Formula  Symmetry  System  Theory  Remark  Result
amorphous 4:2:3 indium-gallium-zinc oxide  -  Zn atom (bonded to 4 O; 2.92 Å from the defect) at an O vacancy with one H 3.5 Å away (charge -1; as H on metal; the missing O was bonded to 3 In and 1 Zn; the metals nearest to the vacant site are In at 1.9 Å, In at 2.2 Å, In at 2.2 Å, In at 2.4 Å and Zn at 2.9 Å)  LAK on r2SCAN geometries  such values missed their lab check; a learned potential made the glass; it may ionize in a larger cell; metals trap two of the electrons, and in HSE06 such forms are almost never as stable as charge +1  quadrupole coupling C_Q of ⁶⁷Zn 18.0 MHz
CH3 adsorbed on Al-terminated θ-CuAl2(001) precovered with 1.1 iPr-amd per nm²  -  1.83 nm² cell, iPr-amd: N,N'-diisopropylacetamidinate  rev-vdW-DF2  this method missed its lab check on clean surfaces  adsorption energy (negative if bound) -2.33 eV
amorphous InGaZnO4 surface with 6.9 OH groups per nm²  -  band of the antisymmetric Si-C stretch of CH3 bonded to Si (mixed with the rock of CH3 bonded to Si; 2 modes per cell) at the reacting site after the step O-H* + SiMe3(NMe2) → O-SiMe3* + HNMe2, slab model with a cell area of 1.2 nm²  rev-vdW-DF2  not checked against measurements; one small patch, and a learned potential made the glass; the product may have lower forms  infrared intensity (per cell, field normal to the surface) 1.7 km/mol
interstitial O near the interfaces of HfO2 over SiO2 on Si(110)  -  0.9 Å into the amorphous SiO2 from interface 3, the second interface of SiO2 with HfO2, bonded to 1 Hf + 1 O + 1 Si at charge 0, bonded to 1 Hf + 1 Si at charge -2  HSE06  one site in one model  net spin moment (charge state 0) 0.00 μB; length of the O atom's shortest bond, to O (charge state 0) 1.466 Å; intrinsic atomic orbital (IAO) charge of the O atom (charge state 0) -0.49 e
clean Ru(0001)  -  C atom (in C2H6N; bonded to 3 H and N; one of 4 alike) of the adsorbed product of the step Ti(NMe2)3* → Ti(NMe2)2* + NMe2* (earlier: Ti(NMe2)4 dissociates at its bond to NMe2), adsorbate coverage of 0.99 per nm²  PBEsol ΔSCF on r2SCAN+rVV10 geometries  not checked against measurements; the product may have lower forms  core-level C 1s binding-energy shift (relative to C bonded to 3 H and N in gaseous Ti(NMe2)4, a mean over 8 such atoms, after adding the adsorbate-free surface's work function) -0.33 eV
Mo((CH3)3CN)2(N(CH3)2)2 adsorbed on Si-terminated tetragonal MoSi2(112) precovered with 3.6 I per nm²  -  periodic surface cell of 1.65 square nanometres  rev-vdW-DF2  -  net Bader charge on the adsorbate -0.41 e; work function change on adsorption -1.34 eV; highest harmonic wavenumber of the adsorbate 3079 cm-1
isolated tantalum adatom on the clean (0001) face of alpha-phase Al2O3  -  -  rev-vdW-DF2  the same calculation in r2SCAN+rVV10 missed its lab check on barriers; assumes that the spin changes freely along the path  hopping diffusion barrier in the easiest direction 1.334 eV
amorphous 2:3:1 indium-gallium-zinc oxide  -  In atom (bonded to 5 O; to 4 O without the defect; 3.83 Å from the defect) at an O vacancy holding one H (charge +1; as H on metal; the missing O was bonded to 2 Ga and 1 Zn; nearest metals Ga at 1.7 Å, Zn at 2.2 Å, Ga at 2.2 Å, Zn at 2.8 Å and Ga at 3.2 Å)  r2SCAN  such values missed their lab check, which had only other elements; a learned potential made the glass; includes a lasting rearrangement of the glass  quadrupole coupling C_Q of ¹¹⁵In -286 MHz; field-gradient asymmetry η 0.59
pristine bixbyite Y2O3(111) surface  -  top Y atom (originally bonded to 5 O) carrying 3 dmae (the surface has 3 H on its O atoms; dmae = 2-dimethylaminoethoxide), in-plane supercell area: 1.94 nm2  r2SCAN+rVV10  a state may be metastable  Bader charge of the Y atom 2.20 e; total Bader charge of the ligands -2.44 e; outward displacement of the Y atom 0.02 Å; length of the Y atom's shortest bond to the surface 2.11 Å; number of the Y atom's remaining bonds to the surface 2
AlN:Mg,Ge (4.17 and 4.17 cat%, respectively), layered hexagonal structure with the layers fixed flat  -  unstressed, disorder represented by a single Al44Mg2Ge2N48 quasirandom cell  HSE06 on r2SCAN+rVV10 geometries  not checked against measurements  energy relative to the wurtzite phase 227.0 meV per formula unit
amorphous Ga-Zn mixed oxide with a molar Ga-to-Zn ratio of 2:1  -  O atom (bonded to 2 Ga and 2 Zn; 2.44 Å from the defect) at an O vacancy holding two H (charge 0; as two H on metals; the missing O was bonded to 2 Ga and 2 Zn; nearest metals Ga at 2.2 Å, Ga at 2.4 Å, Zn at 2.5 Å, Zn at 2.6 Å and Ga at 3.6 Å)  LAK on r2SCAN geometries  such values missed their lab check; a learned potential made the glass  quadrupole coupling C_Q of ¹⁷O -2.59 MHz
Al4Sb3As  P-43m, cubic  Ba_Al, ordered compound, μ_i set to the pure elements  HSE06  not checked against measurements  formation energy with Fermi level in mid gap 0.99 eV; most stable charge with Fermi level in mid gap -1 e; formation energy with Fermi level at valence band top (charge 0) 1.17 eV; formation energy with Fermi level at valence band top (charge -1) 1.70 eV
Ta  P42/mnm  B migration by the interstitial mechanism  PBEsol on rescaled r2SCAN geometries  the same calculation in r2SCAN missed its lab check on diffusivities  migration barrier for diffusion in three dimensions (without zero-point energy) 1.12 eV; migration barrier for diffusion in three dimensions (with zero-point energy from r2SCAN) 1.08 eV
amorphous-phase LaAlO3  -  reaction Al-O + H2 → Al-H + H-O of one molecule with one Al-O bond, at a representative 1.76 Å Al–O bond, with the attacked Al coordinated by 4 O, and the leaving O by 2 Al and 1 La at 113° and 125° to that bond  r2SCAN on r2SCAN+rVV10 geometries  barely checked against measurements; a learned potential made the glass; other bonds change too; probably about 0.2 eV too low, to judge by coupled cluster on molecules; the search is unsure in glasses with a metal; includes the molecule's move from another atom, where it may react more easily; the attacked bond doesn't fully break  activation barrier (from the molecule's lowest state beside the bond) 1.23 eV
Si vacancy near the interface of SiO2 on the (1-100) face of 4H-SiC  -  interface 1, 1.9 Å deep in SiC (4H polytype), site with C coordination number 4  HISS  one site in one model; the defect moves or rebonds away from this site; its rebonding leaves an atom further out short of a bond; a broken-symmetry spin state; the same calculation in HSE06 missed its lab check  effective correlation energy U (charge +1) 0.87 eV; effective correlation energy U (charge 0) 0.41 eV
amorphous In-Ga mixed oxide with a molar In-to-Ga ratio of 2:1  -  metal with a share of the trapped electrons at interstitial H (charge -1; with two electrons trapped on metals)  r2SCAN  such values missed their lab check, which had only other elements; a learned potential made the glass; some sites may ionize in a larger cell; some sites aren't minima in HSE06; some sites include a lasting rearrangement of the glass; most sites are probably less stable than at charge +1  size of the quadrupole coupling C_Q of ¹¹⁵In (mean over 48 sites where that is In) 271 MHz; size of the quadrupole coupling C_Q of ¹¹⁵In (lowest of 48 sites where that is In) 59 MHz; size of the quadrupole coupling C_Q of ¹¹⁵In (highest of 48 sites where that is In) 470 MHz; scatter (1σ) of the size of the quadrupole coupling C_Q of ¹¹⁵In (over 48 sites where that is In) 97 MHz; size of the quadrupole coupling C_Q of ¹¹⁵In (mean over the 8 sites where it's bonded to 3 O) 315 MHz; size of the quadrupole coupling C_Q of ¹¹⁵In (mean over the 27 sites where it's bonded to 4 O) 274 MHz
periclase (MgO)  -  Pd_Mg, uncharged, 2 unpaired e⁻  r2SCAN  -  distance from Pd to O (the 6 nearest O) 2.20 Å; stretching force constant between Pd and O (the 6 nearest O) 5.7 eV/Å²
diamond (space group Fd-3m) doped with 0.781 at.% substitutional arsenic on carbon sites (1.4×10²¹ atoms/cm³)  -  periodically repeated neutral dopants, lattice constants fixed at the undoped r2SCAN values, no SOC  HSE06 on r2SCAN geometries  not checked against measurements  dopant scattering potential for electrons (rms matrix element times cell volume, between states 0.88 Å⁻¹ apart and 0.00 eV from the band edge) 71 eV Å³
bond scission step SiH2I2* → SiH2I* + I* on the Co/Si-terminated (100) facet of CoSi at an initial coverage of 8.5 Cl* per nm²  -  periodic surface cell of 1.17 square nanometres  harmonic transition-state theory on optB88-vdW//rev-vdW-DF2  the same calculation in rev-vdW-DF2 missed its lab check on clean surfaces' barriers; the surface itself rearranges; it may split as it lands; the saddle has no imaginary mode on a rigid slab; the layer rearranges into a higher form than its reference, and a lower one may exist; the barrier may be too low, as DFT didn't follow the whole path  log10 of the forward rate constant in s⁻¹ (200 °C) -17.2; log10 of the forward rate constant in s⁻¹ (300 °C) -12.3; log10 of the forward rate constant in s⁻¹ (400 °C) -8.8
H diffusion along the Σ11 (113)[1-10] symmetric tilt grain boundary in fcc Au  -  -  RPBE  the same calculation in r2SCAN missed its lab check  activation energy including any defect formation (along [1-10]) 0.19 eV; activation energy including any defect formation (along [33-2]) 0.22 eV; activation energy in the easiest direction minus the bulk's 0.04 eV; activation energy in the easiest direction minus the bulk's, plus the segregation energy -0.17 eV
the aqueous cleavage of the Si-N bond of SiF3-N(SiH3)2 (a cluster model of silicon nitride) by HF  -  1 further explicit water, etchant at 1 mol/L, associative path  PBE0-D3(BJ)/SMD//B3LYP-D4  this method missed its lab check  Gibbs energy of the reactant complex relative to the separated reactants (25 °C) 29.8 kJ/mol; Gibbs energy of the first transition state relative to the separated reactants (Si-F forms and H transfer, 25 °C) 40.9 kJ/mol; Gibbs energy of the first intermediate relative to the separated reactants (adduct, 25 °C) 35.9 kJ/mol; Gibbs energy of the second transition state relative to the separated reactants (H transfer, 25 °C) 66.8 kJ/mol; Gibbs energy of the second intermediate relative to the separated reactants (adduct, 25 °C) 1.4 kJ/mol; Gibbs energy of the third transition state relative to the separated reactants (Si-O forms, 25 °C) 18.3 kJ/mol
polar Pca2_1 ZrO2(001) slab between the Ti faces of two TiN(111) electrodes shorted together  -  8 cation planes thick, rock-salt TiN strained to fit the film, abrupt single-domain model, polarization counted from cubic fluorite, with 1 O removed for each outermost cation at its top interface  r2SCAN+rVV10  not checked against measurements; a band edge is near the Fermi level in r2SCAN+rVV10, so carriers may spill into the film; electrons in the film probably pin an interface's barrier; such voltages were far off in lab checks, mostly with the wrong sign  built-in voltage (top electron barrier minus bottom, at zero displacement field) 0.10 V
bixbyite In2O3  Ia-3, cubic  Ag_In, charge +1, spin 1/2, on the In site with 6 O at a mean 2.18 Å, about Ci symmetry  r2SCAN on HSE06 geometries  -  net spin on all the Ag atoms 0.30 electrons; net spin on all the In atoms -0.01 electrons; net spin on all the O atoms 0.71 electrons
amorphous In-Ga-Zn oxide (In:Ga:Zn = 2:1:2)  -  Zn atom (neighbours O at 2.03, 2.04, 2.21 and 2.40 Å; H at 1.58 Å; nearest metal Zn at 2.68 Å; 1.58 Å from the defect) at two interstitial H from a split H2 (charge 0; as one H on metal and a hydroxyl; the metals nearest to either H are Zn at 1.6 Å, In at 2.7 Å, In at 2.8 Å, Zn at 2.8 Å and In at 3.1 Å)  LAK on r2SCAN geometries  such values missed their lab check; a learned potential made the glass  quadrupole coupling C_Q of ⁶⁷Zn -31.1 MHz; field-gradient asymmetry η 0.65
Cu  Fm-3m, cubic  randomly distributed Zr_Cu substitutional defects, 5.8 defects per 100 lattice sites  PBEsol  -  typical distance from Zr to the nearest Zr 3.34 Å; typical distance from Zr to the nearest Cu 2.59 Å; typical distance from Cu to the nearest Cu 2.47 Å
reaction SiCH3* → CH3* + Si* on Si-terminated NbSi2(10-12) precovered with 9.8 C per nm²  -  periodic surface cell of 1.53 square nanometres  r2SCAN+rVV10//rev-vdW-DF2  the same calculation in rev-vdW-DF2 missed its lab check on clean surfaces' barriers; the layer has a lower arrangement that the search missed; the surface itself rearranges; counts from the reactant's rearranged layer; the top may be too high, as its layer is in a higher form than the reactant's; the search may have missed a lower arrangement of the layer; may include a further rebuilding of the surface; the layer is metastable  energy of the transition state less that on the clean surface, both relative to the gas 1.47 eV
conversion of adsorbed N2H4 to 2 NH2 adsorbates on acac/Rh(211) at a surface ligand density of 1.7 nm⁻²  -  1.78 nm² cell, acac: acetylacetonate  harmonic transition-state theory on RPBE//rev-vdW-DF2  -  log10 of the forward rate constant in s⁻¹ (200 °C) 11.9; log10 of the forward rate constant in s⁻¹ (300 °C) 12.3; log10 of the forward rate constant in s⁻¹ (400 °C) 12.6; log10 of the backward rate constant in s⁻¹ (300 °C, per site at unit coverages) -7.5
the reaction Ti(NH3)CpCl3* → TiCpCl3* + NH3* on N/Ti-terminated TiN(100)  -  -  harmonic transition-state theory on rev-vdW-DF2  this method missed its lab check on barriers; an adsorbed state has a lower form, perhaps behind a barrier  log10 of the backward rate constant in s⁻¹ (300 °C, per site at unit coverages) 9.4
Ga2O3 with an amorphous structure  -  Ga atom (bonded to 4 O at 1.81 to 1.85 Å), non-defective cell, melt-quench realization 7  r2SCAN  such values missed their lab check; a learned potential made the glass  quadrupole coupling C_Q of ⁷¹Ga -9.1 MHz; field-gradient asymmetry η 0.49
amorphous In-Ga-Zn oxide (In:Ga:Zn = 1:3:2)  -  O atom (bonded to 2 In, 1 Ga and 1 Zn at 1.94 to 2.24 Å), defect-free, quenched sample 8  r2SCAN  such values missed their lab check; a learned potential made the glass  quadrupole coupling C_Q of ¹⁷O -2.90 MHz; field-gradient asymmetry η 0.83
B2H6 on the GaN(0001) surface with 3/4 ML NH2 and 1/4 ML NH3 on the top Ga atoms  -  intact molecule, surface coverage 0.95 nm^-2  r2SCAN+rVV10  the slab has an unscreened polarization field  shortest nonbonded distance from adsorbate H to surface N 2.60 Å; largest change in B-H bond length on adsorption 0.010 Å
3C-SiC  F-43m  Sc on Si's site, in its lowest form at each charge  r2SCAN  the spin is unsure; not checked against measurements  lowest principal value of the elastic dipole (positive if it expands the crystal) (charge +1, Fermi level at the valence band top) 12.6 eV; middle principal value of the elastic dipole (positive if it expands the crystal) (charge +1, Fermi level at the valence band top) 13.0 eV; highest principal value of the elastic dipole (positive if it expands the crystal) (charge +1, Fermi level at the valence band top) 14.0 eV